short-circuited Ir(111)/Hf0.5Zr0.5O2(111)/Ir(111) capacitor with the film in the ferroelectric Pca2_1 phase, 6 cation planes thick, ordered alloy, fcc Ir strained to fit the film, abrupt single-domain model, polarization counted from cubic fluorite, with 1/2 O removed and 1/2 N added for each outermost cation at its top interface, at the top electrode by r2SCAN+rVV10 (remark: this method missed its lab check; includes any change in the interface's bonding) => change in electron Schottky barrier height on polarization reversal (P away from minus toward the electrode) 0.25 eV, screening length λ_eff 0.036 Å
zircon (ZrSiO4), O vacancy paired with a F substitutional on O (VO–FO), charge +1, atom: Si with 2 O at 1.64 to 1.65 Å and 1 F at 1.78 Å, 1.3 Å from the defect by DFT (r2SCAN) => net Bader charge on Si in the ground state 1.85 e, Δq_Bader(Si) relative to the pristine bulk -1.34 e
non-crystalline Ga-Zn oxide of metal composition Ga:Zn = 1:1, O atom (neighbours Ga at 1.83 Å (which has 4 O), Ga at 1.87 Å (4 O), Zn at 2.07 Å (4 O)), defect-free, quenched sample 6, 1 eV broadening, energy scale calibrated to ZnO's measured peak by LAK with a full core hole on r2SCAN geometries (remark: such values missed their lab check; a learned potential made the glass) => O K-edge XANES onset energy at σ = 0.25 Mb 532.66 eV, E_centroid (O K-edge XAS, 528–548 eV) 538.36 eV, energy of the absorption maximum in the single-peaked O K-edge spectrum 535.1 eV
zinc monoselenide, Au substitutional on Zn (AuZn), in its lowest form at each charge by hybrid DFT (HSE06) (remark: a charge isn't stable at this strain; not checked against measurements) => strain-induced change in formation energy of the defect in charge state +1 with the Fermi level at the valence band maximum, most favourable orientation, (001) biaxial strain of +2% -16 meV
Ba-substituted polar orthorhombic Hf0.75Zr0.25O2 with Ba on 6.25% of cation sites and 3.12% of the O sites vacant to compensate it, stress-free, one quasi-random Hf23Zr7Ba2O62 cell, lowest unconstrained path found for polarization reversal in 32 formula units by DFT (r2SCAN) (remark: not checked against measurements) => ΔE_sw (switching barrier) 27.1 meV per formula unit
4H-carborundum, Cr substitutional on C (CrC), 4H polytype, quasi-cubic (k) C site, neutral, 2 unpaired electrons, Cr relaxed off the site, like an interstitial beside a vacancy, 1e20 defects/cm³, averaged over directions by HSE06 (partly with r2SCAN force constants) + T-matrix and Boltzmann transport (remark: the same calculation in r2SCAN missed its lab check; leaves out scattering by the defect's spin or reorientation; from a small supercell, whose images affect the defect strongly) => phonon thermal conductivity at 300 K with mean free paths limited to 20 nm by boundary scattering 21.7 W/m·K, phonon thermal conductivity at 300 K with mean free paths limited to 100 nm by boundary scattering 40.3 W/m·K, phonon thermal conductivity at 300 K with mean free paths limited to 1000 nm by boundary scattering 68.8 W/m·K
indium monophosphide, P interstitial (P_i), charge +3, Td symmetry, local vibrational mode: the 2nd highest of 2 found about its light atoms, mostly of atoms other than the defect's P, in a phonon gap by PBEsol at r2SCAN's lattice (remark: its lab check passed, but had no case like this; further local modes may be missing; may depend on the cell's size and k-points) => harm. freq. 240 cm^-1
Si2H6 adsorbed on the silicon-terminated (112) face of tetragonal WSi2 already carrying 9.6 silicon adatoms per square nanometer, 1.24 nm² cell by optB88-vdW//rev-vdW-DF2 (remark: the same calculation in rev-vdW-DF2 missed its lab check on clean surfaces; the surface itself rearranges) => binding energy to the surface (negative if bound) -0.71 eV, E_ads − E_ads(clean surface), positive if weaker -0.24 eV
CHOH* on (CH3)3CN-precovered Mo(110), 1.7 (CH3)3CN nm⁻², 1.75 nm² cell by optB88-vdW//rev-vdW-DF2 (remark: the same calculation in rev-vdW-DF2 missed its lab check on clean surfaces) => E_form (ref. CH4(g), H2O(g), H2(g)) 0.94 eV
corundum (aluminium oxide), interstitial Cu paired with a C substitutional on O (Cu_i–C_O), charge 0, spin 1/2, about C1 symmetry, nucleus: Al with 5 O at 1.84 to 2.12 Å, 1 C at 1.93 Å and 1 Cu at 2.21 Å, 2.21 Å from the atom with the most spin by PBEsol on HSE06 geometries => ²⁷Al nuclear quadrupole coupling constant (NQCC) -16.2 MHz, N↑ − N↓ in the atom's Voronoi cell 0.011 electrons
Cu3Sn (Pmmn), D0a structure, axes b < c < a, in shear on (010) along [100], other stresses relaxed by DFT (r2SCAN) => Cu–Cu distance for the most elongated Cu–Cu neighbor pair under 17.5% shear strain 2.985 Å, Cu–Cu distance for the most elongated Cu–Cu neighbor pair under 19.2% shear strain 3.029 Å, Cu–Cu distance for the most elongated Cu–Cu neighbor pair under 21% shear strain 3.073 Å
protonolysis reaction WCl4I2(g) + HI(g) → WCl3I3(g) + HCl(g) by PW6B95-D3(BJ) on a saddle from the learned potential OrbMol-v2 (remark: not checked against measurements; DFT didn't confirm this saddle) => saddle-point electronic energy on the singlet PES relative to the reactant asymptote 95.2 kJ mol⁻¹
hexagonal lanthanum(III) oxide (P-3m1), C substitutional on O (CO), net spin 1 μB at charge -1 and 0 μB at charge -2 by DD-r2SCAN (remark: such values missed their lab check) => classical (Franck-Condon) emission energy for radiative electron capture at charge -1 1.06 eV, vertical electron photoionization energy of the defect in charge state -2 2.54 eV
bare (111)-oriented iridium surface, ordered monolayer of the carboxylic acid C12H22O2 (R-COOH → RCOO* + ½ H2, R = undec-10-enyl), 3.93 molecules per nm², 1 per cell by rev-vdW-DF2 => gauche defect count of the molecular tails 0 per cell, mean number of adsorbate–substrate bonds 2 per molecule, average O–Ir bond length (molecule–surface) 2.12 Å
bromine-passivated silicon (001) surface with 2×1 periodicity, neutral S atom on Si's site, 2.36 nm² cell by RPBE//r2SCAN+rVV10 (remark: r2SCAN+rVV10 missed its lab check; the dopant has lost some of that site's bonds) => segregation energy from the ninth to the second atomic layer, negative if favourable -0.19 eV
low-density amorphous InGaZnO4 (5.53 g/cm³), O atom (bonded to 1 Ga and 2 Zn; 3.67 Å from the defect) at interstitial H (charge +1; as a hydroxyl; nearest metals Ga at 2.3 Å, Zn at 2.3 Å, Zn at 2.7 Å, Ga at 2.8 Å and In at 3.0 Å) by LAK on r2SCAN geometries (remark: such values missed their lab check; a learned potential made the glass) => ¹⁷O quadrupole coupling C_Q (eQV_zz/h) 5.58 MHz
m-zirconium oxide, Au substitutional on Zr (AuZr), charge +2, spin 1/2, about C1 symmetry, nucleus: O with 1 Au at 2.01 Å and 2 Zr at 2.18 to 2.26 Å, 2.64 Å from the atom with the most spin by r2SCAN on HSE06 geometries (remark: in a test radical the isotropic part was over 25% off the all-electron value) => ¹⁷O isotropic hyperfine coupling constant -8.17 MHz, anisotropic ¹⁷O hyperfine coupling constant b (A∥ = a + 2b) -8.50 MHz
P-4m2 InAlP2 doped with 3.4×10^20 cm^-3 Se on P sites (1.56% substitution), ordered alloy, periodic array of neutral dopants, at the undoped r2SCAN lattice by DFT (r2SCAN) (remark: the same calculation in HSE06 missed its lab check) => spin-orbit correction to the optical effective mass m*_opt in a rigid-band model of the pristine host at equal electron density 2 %
atomic Cu adsorbed on Al-terminated θ-CuAl2(001) precovered with 6.2 C2H5 per nm², 1.46 nm² cell by r2SCAN+rVV10//rev-vdW-DF2 (remark: the same calculation in rev-vdW-DF2 missed its lab check on clean surfaces; the surface itself rearranges; the layer rearranges into a lower form than its reference; an adsorbed atom has sunk below the surface) => formation energy with respect to Cu(s) -0.20 eV, E_ads − E_ads(clean surface), positive if weaker -0.59 eV
tungstenite (tungsten(IV) sulfide) (P63/mmc), interstitial H paired with a N substitutional on S (H_i–N_S), 2H polytype, at the measured lattice, charge 0, C3v symmetry by DFT (r2SCAN) => length of the defect's N-H bond 1.017 Å, total spin magnetic moment 0 μB
tetragonal strontium titanium oxide (I4/mcm), Re substitutional on Ti (ReTi), net spin 0 μB at charge +3 and 1 μB at charge +2 by DD-r2SCAN (remark: depends on the cell's size; may include a distortion of the host itself) => mass-weighted structural difference ΔQ = (Σ m_i ΔR_i²)^½ between charge states +3 and +2 1.64 amu^½ Å, largest shift in atomic position between the relaxed +3 and +2 charge states 0.09 Å
amorphous phase of In-Ga-Zn-O with 2:1:2 cation stoichiometry, Zn atom (neighbours O at 1.97, 1.98, 2.09 and 2.39 Å; H at 1.70 Å; nearest metal In at 3.07 Å; 1.7 Å from the defect) at interstitial H (charge -1; as H on metal; nearest metals Zn at 1.7 Å, Zn at 1.8 Å, In at 3.0 Å, Ga at 3.0 Å and In at 3.2 Å) by r2SCAN ΔSCF (remark: not checked against measurements; a learned potential made the glass; usually not the lowest form at this charge; without the cell's charged background, about 0.2 eV higher per unit of positive charge) => Zn 2p core-level binding energy shift relative to the Zn average in the defect-free film -0.26 eV
wz-GaN:Sr,Hf with 8.33% Sr and 8.33% Hf as percentages of all cation sites, stress-free, one quasi-random Ga40Sr4Hf4N48 cell, lowest unconstrained path found for polarization reversal in 48 formula units by DFT-PBEsol (remark: not checked against measurements) => ΔE_sw (switching barrier) 81.6 meV per formula unit
hydroxyl-covered monoclinic HfO2(001) with a bridging OH density of 7.6 × 10¹⁴ cm⁻², surface O atom (bonded to H and 2 Hf; accepting an H bond from O, donating an H bond to O; 0.2 Å below the adsorbate-free surface's top heavy atom) beside reacted HCOOH (split into CHO2 (on Hf) and H (on O)), coverage 0.95 per nm² by PBEsol ΔSCF on r2SCAN+rVV10 geometries (remark: its lab check passed, but had no case like this; other products may be lower) => O 1s BE (vs. E_vac of the adsorbate-free surface, one-point calibration to experiment) 536.53 eV, O 1s BE shift from the substrate signal 1.13 eV
niobium disilicide (P6222), Hf impurity, rich limits set by the pure elements or spontaneous vacancies, ignoring other compounds by RPBE on r2SCAN geometries (remark: the same calculation in r2SCAN missed its lab check; this route is in doubt) => activation energy for Nb-vacancy-mediated diffusion at equilibrium under Nb-rich conditions, referenced to the most stable site 8.14 eV, equilibrium activation energy Q for diffusion via Nb vacancies in the Si-rich limit, measured from its lowest-energy site 6.56 eV
surface reaction Al(Me-amd)Cl(ads) → Al(Me-amd)(ads) + Cl(ads) on RuAl(110) with mixed Al/Ru termination, Me-amd: N,N'-dimethylacetamidinate by r2SCAN+rVV10//rev-vdW-DF2 (remark: the same calculation in rev-vdW-DF2 missed its lab check; the slab's lower magnetic state isn't used) => E_TS − E_IS, with the adsorbed reactant as initial state 0.17 eV
H_i point defect near the interface of a-Y2O3 on a-SiO2, 5.0 Å into the amorphous Y2O3 from interface 1, bonded to 1 O at charge +2, bonded to 3 Y at charge -1 by DFT (r2SCAN) (remark: one site in one model; shallow levels aren't counted; includes a wider rearrangement of the stack; probably a metastable form; its depth differs with its charge) => most stable defect charge state with the Fermi energy at the amorphous Y2O3 valence-band edge 1 e, stable charge state at the CBM of amorphous Y2O3 -1 e
gaseous Cu(nacnac)(SMe2)⁻, doublet, in loosely held pieces, anion of: (dimethyl sulfide)(N,N'-dimethyl-2,4-pentanediiminato)copper by ωB97X-D3(BJ) (remark: the ion is at best metastable) => shortest Cu–N distance 1.993 Å, interatomic distance d(Cu-S) 4.457 Å
CH2C(O)CHC(a) → CH2CCHC(a) + O(a) on the Al-terminated (10-11) face of Ni2Al3 by r2SCAN+rVV10//rev-vdW-DF2 (remark: the same calculation in rev-vdW-DF2 missed its lab check) => E_TS − E_IS, with the adsorbed reactant as initial state 1.47 eV
zinc monoxide, Na substitutional on Zn paired with a Cu substitutional on Zn (NaZn–CuZn), charge 0, spin 1, about Cs symmetry, nucleus: Cu with 4 O at 1.84 to 1.93 Å, part of the defect and with the most spin by DD-PBE0 on HSE06 geometries (remark: transition-metal guests' couplings missed their lab check; the orbital term is left out, and may be large) => ⁶³Cu anisotropic hyperfine constant b (A∥ = a + 2b) -37.6 MHz
formation of Y(SiClF2)Cl2 from YCl3 and SiF2 via gas-phase insertion by PW6B95-D3(BJ)//ωB97X-D3(BJ) (remark: the same calculation in ωB97M-V missed its lab check on transition metals' reaction enthalpies; the bond is only partly broken in the product) => H(products) − H(reactants) at 298 K -75.3 kJ mol⁻¹
reaction H2* → 2 H* on Ru/Si-terminated CsCl-type RuSi(110) precovered with 8.2 Cl per nm², 0.97 nm² cell by harmonic transition-state theory on optB88-vdW//rev-vdW-DF2 (remark: the same calculation in rev-vdW-DF2 missed its lab check on clean surfaces' barriers; the surface itself rearranges; the layer rearranges into a lower form than its reference; the layer has a lower arrangement that the search missed; the search may have missed a lower arrangement of the layer) => log10 of the reverse reaction rate per site in s⁻¹ at unit coverages and 300 °C 10.5